Simulation summary

Nb₃VMoC₅ (Cm) by r²SCAN+SOC => near-Fermi-level density of states (DOS, window half-width ≈ 0.2 eV) 0.449 states/eV per atom
H₄MnO₂Cl₂ (C2/m), +1.5% uniaxial strain along [001] by r2SCAN (remark: not the ground state) => distance from H to its farthest first-shell neighbor 0.976 Å, mean ε_trans -0.377 %
Mg₄ScAlO₇ (P6₃/mmc) by r2SCAN => ΔEf -3.20 eV/atom
FePdP (P4/nmm) by HSE12s => calculated Eg 0.00 eV
Ge3Si4C3 (Cm), +0.5% biaxial strain in the (100) plane by AM05 => near-Fermi-level density of states (DOS, window half-width ≈ 0.2 eV) 0.097 states/eV per atom
HfSnPtSe6 (R3), at 3 GPa by HSE06+D3 => volume 22.8 Å³/atom
PdGeS3 (C2/m) by rev-vdW-DF2 => photon energy at which the absorption coefficient reaches 10 μm⁻¹ 1.869 eV, optical reflectivity at a wavelength of 589 nm 36.92 %, refractive index n (λ = 589 nm) 3.885, optical extinction coefficient at a wavelength of 589 nm 0.878, refractive index n (λ = 193 nm) 2.043, optical extinction coefficient at a wavelength of 193 nm 1.870
Au2Ge3 (P63/mmc) by PET-OMAD-S (machine-learned potential) => C44 4.93 GPa, Poisson's ratio νH in the Hill approximation 0.449, polycrystalline longitudinal elastic wave velocity vl 3.253 km s⁻¹, S-wave velocity of the polycrystalline material 0.992 km s⁻¹, θD from the mean sound velocity 124.8 K
PbSrSn₂O₆ (P4/mmm), at 6 GPa by PBEsol => volume 12.9 Å³/atom
TaMoWReSe₈ (Pmm2) by rVV10 => ΔEf -0.46 eV/atom
BaNi2HfO6 (R-3c) by PBE+U => net magnetic moment μ 0.20 μB per atom
BaSrRhPb (R3m) by PET-OMat-S (machine-learned potential) => volume 41.1 Å³/atom
TiCoAgAl (I4̄m2) by EAM (force field) (remark: doubtful: the cell is unstable against strain in DFT) => bulk modulus 117 GPa
NaRhS₂ (P3̄m1) by PBEsol => volume 17.5 Å³/atom
Hf2Ag2ZnF14 (C2/m), at 2.5 GPa by HSE06 => calculated minimum vertical band gap 1.435 eV
In₃AlGaP₂As₃ (Pm), -0.8% uniaxial strain along [001] by HSE06 => distance from Al to its farthest first-shell neighbor 2.506 Å, mean ε_trans 0.245 %
Sr₂HFBr₂ (P4̄m2) by MVS => effective mass of electrons 0.52 m0
Pd4Cu3Ga (Cmmm), Cmmm order with 42% unlike pairs by PET-MAD-S 1.6 (machine-learned potential) => ΔEf -0.33 eV/atom
InSc₃N₄ (R3m), +1.2% biaxial strain in the (0001) plane by r2SCAN => unit-cell parameter a 3.523 Å, lattice parameter c 33.56 Å, theoretical density 4.221 g/cm3, average nearest-neighbor distance 2.115 Å, shortest N–X distance (X in the first shell) 2.093 Å, distance from N to its farthest first-shell neighbor 2.178 Å
Zr₂MnIr₂CuAl₂ (P4̄m2), P-4m2 order with 100% unlike pairs by r2SCAN => volume 15.2 Å³/atom
Ba2ZnGa (Imm2) by r2SCAN => ΔEf -0.29 eV/atom
KHfCl₃ (P6₃/mmc) by SCAN (remark: doubtful: it includes the strain energy of another functional's geometry) => ΔEf -1.74 eV/atom
Zr₂Hf₄TaMoGe₄ (I4mm) by N12 => ΔEf -0.47 eV/atom
Ca₃FeN₃ (Cmcm) by PBEsol (remark: doubtful) => largest single-site spin moment (m_max) 1.462 Bohr magnetons
Hf₆RuTeSe (P6̄) by r²SCAN-L => near-Fermi-level density of states (DOS, window half-width ≈ 0.2 eV) 0.564 states/eV per atom
GaAl₃N₂P₂ (P3m1), +0.75% biaxial strain in the (11-20) plane by OFR2 => strain energy Es 1.521 meV per atom, direction-averaged in-plane stress σip (positive for tension) 1.627 GPa
Ti₂NbVSi₄ (Pmmm), -3% biaxial strain in the (010) plane by r2SCAN => distance from Si to its farthest first-shell neighbor 2.928 Å, strain perpendicular to the (010) plane 2.728 %
Nb₂VN₃ (I4/mmm) by LAK (remark: doubtful: it includes the strain energy of another functional's geometry) => ΔEf -1.07 eV/atom
LaNi (Cmcm), +1% biaxial strain in the (001) plane by r2SCAN => near-Fermi-level density of states (DOS, window half-width ≈ 0.2 eV) 0.841 states/eV per atom, mean Fermi velocity ⟨vF⟩ 3.945 10⁵ m/s, strain energy Es 0.698 meV per atom, direction-averaged in-plane stress σip (positive for tension) 0.432 GPa
SrAu₂Ga₂ (P4/nmm), at 4 GPa by HSE06 => calculated Eg 0.00 eV
LiIn₃P₂Te₂ (P4̄m2) by PET-MAD-S 1.6+D3(BJ) (machine-learned potential) => C44 20.19 GPa, Poisson's ratio νH in the Hill approximation 0.302, polycrystalline longitudinal elastic wave velocity vl 3.729 km s⁻¹, S-wave velocity of the polycrystalline material 1.987 km s⁻¹, θD from the mean sound velocity 216.5 K
Al₆Se₅S (P3m1), at 0.5 GPa by rev-vdW-DF2 => calculated minimum vertical band gap 1.958 eV